DFT results

[DFT (PBE)] PdNiSn2 in #164: lattice constant a = 4.055 Å, lattice constant c = 5.349 Å, density = 8.776 g/cm³, mean distance to the nearest neighbour = 2.647 Å